Relaxed structures from a DFT study of Cu on In's site at the P core of the 90° Shockley partial in InP (F-43m)

They can include metastable forms and reference structures, such as a clean host or a free molecule. Learned potentials proposed many of the starting structures, and made any amorphous part.

The defect in the dipole's cell (CuIn287P288, charge +1, net moment 1 μB), relaxed in r2SCAN:
576
Lattice="20.4103 -20.5032 0.021 22.9027 20.5032 -0.0398 0 0 16.707" pbc="T T T"
P 11.419 -10.686 0.021
P 21.145 -7.261 0
In 8.951 -6.401 0.015
In 30.716 -6.408 0.003
P 30.806 -3.851 -0.006
P 37.683 -3.922 0.004
P 8.858 -3.836 0.012
In 18.93 -2.987 -0.002
P 3.574 -0.444 0.022
P 19.322 -0.446 -0.001
In 8.175 0.443 0.038
P 36.882 2.935 -0.003
P 22.061 2.987 -0.009
In 17.386 3.916 -0.003
In 24.485 3.859 -0.013
P 31.886 6.334 0.035
P 24.595 6.415 -0.005
P 17.439 6.455 0.004
In 34.307 7.228 -0.009
In 19.835 7.289 -0.003
In 27.019 7.254 -0.001
P 19.84 9.836 0.006
P 27.051 9.818 -0.005
In 15.036 10.682 0.017
In 22.236 10.694 -0.008
In 29.472 10.662 0.006
P 29.44 13.23 -0.016
P 22.182 13.252 -0.013
In 17.383 14.039 -0.001
In 24.585 14.099 -0.021
In 19.626 17.492 -0.031
In 31.872 3.747 0.1
P 14.985 13.228 0.055
In 33.241 -3.105 0.206
In 14.554 0.602 0.198
P 33.946 -0.624 0.894
In 12.047 0.639 1.427
P 36.014 -0.631 1.746
P 12.748 -3.72 1.944
In 12.672 -6.313 2.037
P 30.05 -0.498 2.006
In 25.383 0.44 1.986
In 40.86 0.444 2.034
P 11.436 3.069 2.003
In 6.754 3.905 2.03
In 13.8 3.98 2.04
In 9.066 7.31 2.033
In 23.22 17.506 2.05
P 22.868 20.058 2.031
P 17.632 -17.51 2.088
In 20.038 -16.65 2.09
P 19.917 -14.096 2.089
P 27.091 -14.059 2.072
In 15.029 -13.275 2.098
In 22.319 -13.237 2.086
P 15.039 -10.691 2.092
P 22.29 -10.682 2.085
P 29.452 -10.662 2.077
In 31.864 -9.873 2.083
In 10.216 -9.791 2.114
In 17.465 -9.829 2.093
In 24.689 -9.816 2.084
P 17.52 -7.259 2.097
P 24.727 -7.264 2.083
P 31.847 -7.344 2.082
P 10.235 -7.198 2.099
In 19.949 -6.406 2.089
In 27.129 -6.413 2.077
P 27.238 -3.859 2.068
P 5.216 -3.835 2.102
P 20.103 -3.844 2.093
In 36.51 -3.146 2.115
In 7.638 -2.963 2.133
In 22.536 -2.971 2.071
In 29.643 -3.041 2.074
In 15.281 -2.943 2.063
P 15.853 -0.442 2.143
P 22.932 -0.428 2.056
In 4.759 0.434 2.113
In 18.245 0.433 2.123
P 4.4 2.977 2.07
P 18.495 2.986 2.088
P 25.704 2.987 2.061
In 35.543 3.707 2.083
In 28.165 3.812 2.069
In 20.897 3.855 2.086
P 35.51 6.308 2.071
P 20.999 6.41 2.088
P 28.242 6.382 2.081
P 13.843 6.504 2.077
In 30.68 7.214 2.128
In 16.25 7.297 2.088
In 23.403 7.276 2.085
P 16.237 9.838 2.102
P 23.432 9.836 2.084
P 30.707 9.802 2.094
In 18.635 10.674 2.094
In 25.844 10.687 2.082
P 18.582 13.222 2.096
P 25.807 13.251 2.072
In 20.967 14.089 2.077
In 28.223 14.102 2.075
P 20.834 16.645 2.061
In 34.231 -6.517 2.214
P 7.224 -0.411 2.22
P 33.035 2.872 2.249
P 34.155 -3.986 2.391
In 32.365 0.393 2.641
P 12.183 -0.4 3.849
In 28.829 0.422 4.037
In 37.081 0.417 3.99
In 11.605 -2.908 4.093
P 26.437 -0.438 4.129
P 39.575 -0.438 4.052
In 1.136 0.432 4.148
P 14.907 2.989 4.119
P 7.919 3.126 4.145
In 39.289 3.831 4.13
In 10.306 3.979 4.097
P 10.264 6.504 4.121
P 24.432 16.643 4.146
In 19.63 17.523 4.141
P 21.234 -17.521 4.179
In 23.623 -16.65 4.177
P 16.279 -14.109 4.18
P 23.509 -14.102 4.176
In 18.697 -13.25 4.177
In 25.898 -13.238 4.171
P 11.423 -10.694 4.195
P 18.679 -10.689 4.176
P 25.857 -10.693 4.173
In 28.252 -9.853 4.167
In 13.835 -9.782 4.173
In 21.092 -9.831 4.174
P 21.142 -7.272 4.173
P 28.251 -7.319 4.171
P 13.864 -7.191 4.153
In 30.667 -6.583 4.18
In 16.316 -6.375 4.183
In 23.55 -6.403 4.169
In 9.025 -6.285 4.19
P 30.642 -4.064 4.158
P 37.696 -3.901 4.224
P 16.434 -3.808 4.191
P 23.689 -3.847 4.163
P 9.053 -3.67 4.188
In 3.932 -3.009 4.182
In 18.907 -2.971 4.178
In 26.098 -2.985 4.152
P 3.55 -0.46 4.162
P 19.342 -0.435 4.238
In 14.642 0.43 4.2
In 21.783 0.434 4.176
P 29.355 2.943 4.183
P 22.081 2.985 4.166
P 36.854 2.963 4.153
In 17.31 3.848 4.164
In 24.504 3.851 4.154
P 31.881 6.336 4.244
P 17.398 6.405 4.178
P 24.613 6.414 4.165
In 34.311 7.217 4.166
In 12.664 7.318 4.168
In 19.801 7.256 4.174
In 27.035 7.268 4.165
P 12.643 9.847 4.171
P 19.822 9.81 4.179
P 27.076 9.839 4.164
In 15.054 10.635 4.21
In 22.219 10.677 4.172
In 29.501 10.704 4.174
P 22.17 13.235 4.166
P 29.504 13.291 4.157
In 17.392 14.05 4.193
In 24.571 14.085 4.158
In 8.265 0.619 4.319
In 31.854 3.753 4.335
P 15.023 13.168 4.262
In 32.931 -3.127 4.494
P 32.252 -0.636 5.128
In 10.964 0.634 5.798
P 30.173 -0.631 5.948
P 36.125 -0.511 6.139
In 40.816 0.428 6.146
In 29.588 -3.127 6.234
P 4.397 2.987 6.245
P 11.429 3.092 6.192
In 20.888 3.842 6.249
In 28.13 3.846 6.246
In 13.849 3.889 6.232
P 13.834 6.434 6.242
In 9.068 7.304 6.22
P 25.803 13.237 6.243
In 28.217 14.085 6.239
P 20.816 16.653 6.243
In 23.206 17.514 6.233
P 22.856 20.067 6.187
P 17.605 -17.521 6.264
In 20.018 -16.662 6.265
P 19.905 -14.106 6.269
P 27.091 -14.059 6.269
In 15.07 -13.233 6.27
In 22.309 -13.247 6.267
P 15.054 -10.662 6.258
P 22.28 -10.691 6.266
P 29.452 -10.663 6.257
In 31.858 -9.855 6.287
In 10.217 -9.793 6.282
In 17.48 -9.82 6.264
In 24.678 -9.826 6.26
P 17.531 -7.258 6.258
P 24.709 -7.275 6.261
P 31.844 -7.324 6.295
P 10.233 -7.2 6.277
In 19.958 -6.406 6.262
In 27.112 -6.442 6.263
In 12.67 -6.319 6.261
P 5.207 -3.855 6.259
P 27.19 -3.891 6.255
P 20.106 -3.849 6.257
P 12.737 -3.723 6.26
In 36.491 -3.061 6.304
In 7.626 -2.976 6.256
In 22.534 -2.978 6.256
In 15.248 -2.92 6.297
P 7.062 -0.454 6.295
P 22.936 -0.438 6.267
In 4.659 0.438 6.255
In 18.096 0.439 6.303
In 25.353 0.455 6.25
P 18.474 2.981 6.254
P 25.685 3 6.255
In 35.638 3.825 6.286
In 6.758 3.905 6.264
P 20.995 6.401 6.258
P 28.231 6.407 6.263
P 35.558 6.39 6.257
In 30.667 7.241 6.312
In 16.234 7.269 6.273
In 23.402 7.264 6.251
P 16.235 9.813 6.302
P 23.431 9.825 6.256
P 30.702 9.82 6.271
In 18.632 10.657 6.269
In 25.843 10.673 6.252
P 18.588 13.205 6.274
In 20.965 14.094 6.253
In 34.238 -6.515 6.37
P 15.616 -0.374 6.404
P 33.22 2.923 6.435
P 34.17 -3.98 6.516
In 33.841 0.441 6.84
P 10.535 -0.472 8.064
In 29.142 0.432 8.199
In 37.354 0.384 8.18
In 25.898 -13.198 8.348
P 25.879 -10.654 8.349
In 28.279 -9.804 8.345
P 13.891 -7.232 8.33
P 16.479 -3.842 8.345
P 23.699 -3.837 8.348
In 11.282 -2.953 8.262
In 26.112 -2.958 8.343
P 39.75 -0.459 8.28
P 26.642 -0.43 8.262
In 1.126 0.426 8.335
In 21.744 0.439 8.334
P 7.942 2.998 8.325
P 22.06 2.986 8.344
P 29.391 2.974 8.311
P 15.005 3.11 8.341
In 39.287 3.842 8.327
In 24.484 3.859 8.341
In 10.286 3.95 8.295
P 24.594 6.415 8.348
P 10.257 6.479 8.304
In 34.306 7.23 8.35
In 12.664 7.283 8.33
In 19.835 7.288 8.35
P 12.649 9.813 8.339
P 27.051 9.818 8.348
In 22.236 10.693 8.345
P 29.44 13.231 8.337
P 22.182 13.25 8.34
In 24.585 14.097 8.332
P 24.456 16.657 8.314
In 19.601 17.485 8.344
P 21.232 -17.524 8.352
In 23.621 -16.653 8.355
P 16.281 -14.099 8.362
P 23.518 -14.099 8.353
In 18.698 -13.242 8.36
P 11.419 -10.685 8.376
P 18.677 -10.68 8.358
In 13.841 -9.81 8.354
In 21.092 -9.823 8.355
P 21.141 -7.263 8.356
P 28.304 -7.258 8.351
In 8.951 -6.401 8.368
In 16.335 -6.402 8.35
In 23.553 -6.397 8.353
In 30.706 -6.416 8.377
P 30.774 -3.858 8.355
P 37.647 -3.923 8.407
P 8.859 -3.836 8.365
In 3.962 -2.996 8.354
In 18.93 -2.986 8.351
P 3.574 -0.445 8.377
P 19.322 -0.446 8.352
In 8.175 0.441 8.393
P 36.878 2.922 8.356
In 17.386 3.914 8.351
P 31.887 6.333 8.397
P 17.439 6.453 8.359
In 27.018 7.254 8.354
P 19.84 9.835 8.358
In 15.041 10.66 8.393
In 29.472 10.663 8.36
In 17.382 14.038 8.356
In 31.879 3.744 8.485
P 14.995 13.201 8.456
In 14.553 0.601 8.552
In 33.189 -3.139 8.732
P 33.934 -0.637 9.264
In 12.047 0.637 9.782
P 36.007 -0.66 10.1
P 12.748 -3.72 10.298
In 25.387 0.439 10.347
P 17.633 -17.512 10.442
In 20.038 -16.65 10.443
P 19.918 -14.096 10.444
P 27.092 -14.056 10.425
In 22.32 -13.237 10.441
P 15.037 -10.695 10.446
P 22.291 -10.682 10.44
P 29.454 -10.658 10.43
In 31.864 -9.864 10.442
In 17.463 -9.83 10.447
In 24.69 -9.815 10.441
P 24.726 -7.264 10.438
P 31.854 -7.34 10.441
In 19.947 -6.406 10.445
In 27.126 -6.412 10.438
In 12.672 -6.313 10.39
P 27.233 -3.861 10.428
P 20.099 -3.844 10.45
In 22.53 -2.97 10.434
In 15.281 -2.944 10.417
P 30.061 -0.504 10.357
P 22.934 -0.428 10.411
In 40.857 0.441 10.388
P 4.401 2.979 10.423
P 18.496 2.985 10.441
P 25.703 2.988 10.416
P 11.436 3.066 10.358
In 35.527 3.695 10.442
In 28.164 3.812 10.428
In 6.754 3.907 10.383
In 20.897 3.854 10.439
In 13.8 3.976 10.396
P 35.508 6.3 10.424
P 20.999 6.41 10.441
P 28.24 6.383 10.435
P 13.845 6.499 10.435
In 9.066 7.314 10.388
In 16.253 7.289 10.448
In 23.403 7.276 10.439
P 23.433 9.835 10.437
P 30.706 9.804 10.448
In 18.637 10.673 10.448
In 25.844 10.686 10.435
P 25.808 13.25 10.425
In 20.967 14.085 10.432
In 28.223 14.102 10.428
P 20.838 16.641 10.415
In 23.222 17.507 10.401
P 22.867 20.058 10.385
In 15.026 -13.28 10.452
In 10.216 -9.79 10.469
P 17.518 -7.26 10.452
P 10.235 -7.198 10.453
P 5.218 -3.834 10.454
In 36.397 -3.192 10.527
In 7.64 -2.962 10.486
In 29.637 -3.044 10.461
P 15.853 -0.443 10.497
In 4.76 0.435 10.467
In 18.245 0.432 10.476
In 30.678 7.218 10.485
P 16.244 9.827 10.472
P 18.584 13.22 10.451
In 34.219 -6.449 10.584
P 7.224 -0.411 10.574
P 33.038 2.816 10.615
P 34.016 -3.951 10.962
In 32.386 0.301 11.093
P 12.183 -0.401 12.203
In 37.073 0.409 12.337
In 11.605 -2.908 12.447
P 39.573 -0.437 12.405
In 28.847 0.409 12.392
P 21.239 -17.517 12.532
In 23.628 -16.643 12.531
P 16.278 -14.111 12.533
P 23.518 -14.093 12.53
In 18.696 -13.251 12.531
In 25.908 -13.221 12.524
P 11.422 -10.698 12.548
P 18.679 -10.689 12.53
P 25.879 -10.673 12.526
In 13.833 -9.784 12.526
In 21.093 -9.83 12.528
In 28.276 -9.815 12.519
P 21.143 -7.272 12.528
P 28.297 -7.274 12.52
P 13.863 -7.193 12.506
In 30.707 -6.451 12.514
In 16.315 -6.376 12.537
In 23.551 -6.402 12.524
In 9.025 -6.285 12.544
P 30.846 -3.933 12.468
P 16.432 -3.809 12.546
P 23.692 -3.847 12.521
P 9.053 -3.67 12.542
In 3.937 -3.007 12.534
In 18.904 -2.971 12.534
In 26.105 -2.99 12.517
P 3.551 -0.458 12.515
P 26.446 -0.442 12.485
In 1.138 0.435 12.501
In 21.782 0.435 12.53
P 29.353 2.937 12.536
P 14.908 2.987 12.474
P 22.08 2.985 12.52
P 36.854 2.958 12.503
P 7.919 3.128 12.499
In 17.312 3.844 12.52
In 39.287 3.829 12.483
In 24.503 3.851 12.509
In 10.306 3.982 12.451
P 17.402 6.399 12.536
P 24.612 6.414 12.519
P 10.266 6.508 12.474
In 34.308 7.213 12.518
In 12.665 7.323 12.523
In 19.803 7.255 12.528
In 27.034 7.268 12.52
P 19.825 9.808 12.533
P 27.076 9.839 12.519
P 12.645 9.851 12.525
In 22.221 10.676 12.526
In 29.499 10.706 12.528
P 22.173 13.233 12.52
P 29.503 13.293 12.51
In 17.385 14.048 12.547
In 24.572 14.085 12.511
P 24.438 16.643 12.495
In 19.626 17.525 12.486
P 37.7 -3.906 12.577
P 19.341 -0.435 12.592
In 14.642 0.429 12.554
P 31.88 6.328 12.593
In 15.051 10.654 12.565
P 15.015 13.182 12.617
In 8.265 0.622 12.672
In 31.854 3.742 12.675
Cu 32.907 -3.095 12.851
P 32.27 -0.878 13.51
In 10.964 0.636 14.151
P 30.193 -0.634 14.306
In 29.655 -3.139 14.541
P 36.146 -0.505 14.498
In 40.817 0.429 14.497
P 11.43 3.093 14.545
P 22.858 20.07 14.539
P 17.608 -17.519 14.615
In 20.02 -16.66 14.618
P 19.908 -14.104 14.622
P 27.097 -14.05 14.622
In 15.064 -13.239 14.622
In 22.312 -13.245 14.62
P 15.052 -10.666 14.611
P 22.285 -10.689 14.619
P 29.463 -10.646 14.609
In 10.217 -9.794 14.635
In 17.478 -9.822 14.617
In 24.684 -9.824 14.611
In 31.864 -9.814 14.628
P 17.531 -7.26 14.612
P 24.718 -7.274 14.613
P 31.859 -7.283 14.624
P 10.232 -7.201 14.631
In 19.957 -6.406 14.615
In 27.122 -6.441 14.61
In 12.669 -6.32 14.615
P 5.208 -3.854 14.613
P 27.239 -3.898 14.597
P 34.096 -3.85 14.649
P 20.106 -3.849 14.612
P 12.736 -3.723 14.614
In 36.457 -3.069 14.636
In 7.626 -2.975 14.61
In 22.535 -2.978 14.611
P 7.062 -0.453 14.648
P 22.936 -0.438 14.62
In 4.66 0.442 14.608
In 25.355 0.453 14.6
P 4.4 2.991 14.598
P 18.475 2.98 14.61
P 25.684 2.999 14.608
In 20.889 3.842 14.603
In 28.13 3.841 14.597
In 35.624 3.807 14.631
In 6.761 3.912 14.617
In 13.849 3.891 14.586
P 13.835 6.436 14.595
P 20.996 6.401 14.613
P 28.23 6.404 14.617
P 35.553 6.377 14.607
In 9.073 7.319 14.571
In 16.235 7.272 14.625
In 23.403 7.265 14.606
P 16.238 9.814 14.649
P 23.432 9.825 14.611
P 30.701 9.82 14.623
In 18.635 10.658 14.622
In 25.844 10.674 14.607
P 18.59 13.204 14.625
P 25.803 13.238 14.597
In 20.966 14.095 14.604
In 28.217 14.086 14.593
P 20.83 16.654 14.58
In 23.216 17.517 14.579
In 34.232 -6.384 14.688
In 15.247 -2.921 14.652
In 18.096 0.437 14.657
In 30.666 7.241 14.658
P 15.616 -0.375 14.759
P 33.208 2.886 14.768
In 33.818 0.383 15.125
P 10.535 -0.471 16.417
In 29.141 0.415 16.532
In 37.362 0.402 16.527
In 11.281 -2.952 16.616
P 39.755 -0.453 16.634
P 26.64 -0.433 16.614
In 10.286 3.955 16.647
P 21.232 -17.523 16.705
In 23.621 -16.652 16.709
P 16.283 -14.094 16.714
P 23.52 -14.097 16.706
In 18.701 -13.239 16.712
In 25.9 -13.196 16.701
P 18.679 -10.677 16.71
P 25.882 -10.651 16.702
In 13.841 -9.811 16.706
In 21.094 -9.821 16.706
In 28.284 -9.8 16.696
P 28.313 -7.254 16.703
P 13.891 -7.232 16.684
In 16.334 -6.402 16.703
In 23.557 -6.396 16.702
P 16.478 -3.842 16.699
P 23.715 -3.837 16.694
In 3.962 -2.995 16.708
In 26.134 -2.965 16.675
In 1.127 0.427 16.688
In 21.743 0.439 16.686
P 7.943 3.001 16.677
P 29.389 2.963 16.663
P 15.006 3.111 16.694
In 39.291 3.849 16.678
P 10.258 6.484 16.655
In 12.664 7.294 16.678
P 12.647 9.827 16.681
P 24.455 16.659 16.668
